Calculated properties

Within rev-vdW-DF2, 1T-HfS2 is found to have a lowest zone-center optical phonon frequency (negative if imaginary) of 148.9 cm⁻¹.
HgZn3S2Se2 (P3m1) was studied in Stillinger-Weber (force field), where its lowest zone-center optical phonon frequency (negative if imaginary) equals 47.94 cm⁻¹.
K2TaVO6 (Fm-3m) (on the lattice of K2TaNbO6) was studied in MACE-MPA-0 (machine-learned potential), where its lowest zone-center optical phonon frequency (negative if imaginary) equals -337.0 cm⁻¹.
Within PET-OMAD-S+D3(BJ) (machine-learned potential), In3GaSe3S (P3m1) (pressure: 4 GPa) is found to have a lowest zone-center optical phonon frequency (negative if imaginary) of 26.32 cm⁻¹.
WSiC2 (P3m1) was studied in PBEsol, where its lowest zone-center optical phonon frequency (negative if imaginary) equals 146.6 cm⁻¹.
Within PBE, Li2ClF (P4/mmm) (+3% strain along [100], no Poisson relaxation) is found to have a lowest zone-center optical phonon frequency (negative if imaginary) of -258.0 cm⁻¹, a mean high-frequency relative permittivity of 2.511 and an orientationally averaged refractive index in the long-wavelength limit of 1.585.
Within PBE, L10 PdHg (+3% equibiaxial strain in (001)) is found to have a lowest zone-center optical phonon frequency (negative if imaginary) of 118.8 cm⁻¹.
Within MACE-MPA-0 (machine-learned potential), SrTi2SnO6 (Fm-3m) is found to have a lowest zone-center optical phonon frequency (negative if imaginary) of -166.2 cm⁻¹.
CuZn2AlS4 (I-42m) was studied in PET-MAD-S 1.6 (machine-learned potential), where its lowest zone-center optical phonon frequency (negative if imaginary) equals 80.71 cm⁻¹.
Within PBE, Si3C5 (P-43m) (-2.25% equibiaxial strain in (001), other strain components zero) is found to have a lowest zone-center optical phonon frequency (negative if imaginary) of 380.9 cm⁻¹.
beta-tin Ge (I41/amd) was studied in rev-vdW-DF2, where its lowest zone-center optical phonon frequency (negative if imaginary) equals 66.33 cm⁻¹.
Within LDA, LiRh (P-6m2) (-3% biaxial strain in the (0001) plane) is found to have a lowest zone-center optical phonon frequency (negative if imaginary) of 178.1 cm⁻¹.
NiAuSn8 (C222) was studied in SevenNet-l3i5 (machine-learned potential), where its lowest zone-center optical phonon frequency (negative if imaginary) equals 30.13 cm⁻¹.
Within PBE, ordered Cd0.5Zn0.5Te (P3m1) is found to have a lowest zone-center optical phonon frequency (negative if imaginary) of 33.85 cm⁻¹.
Within PBEsol, IrSi (P213) (+1% [001] uniaxial strain) is found to have a lowest zone-center optical phonon frequency (negative if imaginary) of 113.0 cm⁻¹.
Within MACE-MPA-0 (machine-learned potential), CuIr2P2I2 (F-43m) is found to have a lowest zone-center optical phonon frequency (negative if imaginary) of -26.38 cm⁻¹.
Within r2SCAN, fluorite-type PtIn2 is found to have a lowest zone-center optical phonon frequency (negative if imaginary) of 136.4 cm⁻¹.
Within PET-MAD-S 1.6+D3(BJ) (machine-learned potential), GaSe (C2/m) is found to have a lowest zone-center optical phonon frequency (negative if imaginary) of 100.5 cm⁻¹.
AlB2-type TiB2 (P6/mmm) (+2.25% shear strain between [0001] and [1-100]) was studied in PBE, where its lowest zone-center optical phonon frequency (negative if imaginary) equals 489.7 cm⁻¹.
Within PBEsol, defect chalcopyrite ZnGa2Te4 (I-4) is found to have a lowest zone-center optical phonon frequency (negative if imaginary) of 57.52 cm⁻¹.
Within PET-OMat-S (machine-learned potential), Zn7S4Se3 (R3m) is found to have a lowest zone-center optical phonon frequency (negative if imaginary) of 31.75 cm⁻¹.
Ga2AlBAs4 (P3m1) (-4.5% strain along [1-100], no Poisson relaxation) was studied in GFN1-xTB (tight binding), where its lowest zone-center optical phonon frequency (negative if imaginary) equals 17.36 cm⁻¹.
Within PET-OMat-S (machine-learned potential), Mg2Zn4S3Te3 (P3m1) is found to have a lowest zone-center optical phonon frequency (negative if imaginary) of 21.94 cm⁻¹.
Within SevenNet-l3i5 (machine-learned potential), PtAg3 (Pm-3m) (+2.25% equibiaxial strain in (001)) is found to have a lowest zone-center optical phonon frequency (negative if imaginary) of 95.98 cm⁻¹.